First-principles data

We ran r2SCAN+rVV10 on dicobalt hexacarbonyl tert-butylacetylene adsorbed on clean Rh(111) (coverage 1.01 per nm², intact) (remark: partly dissociated, with a bond stretched by over 18%; at best metastable, as a reacted form is lower in r2SCAN+rVV10) and found that its shortest bond from adsorbate Co to surface Rh is 2.59 Å, its largest change in Co-C bond length on adsorption is 1.577 Å, its largest change in Co-Co bond length on adsorption is 0.268 Å and its largest change in C-H bond length on adsorption is 0.069 Å.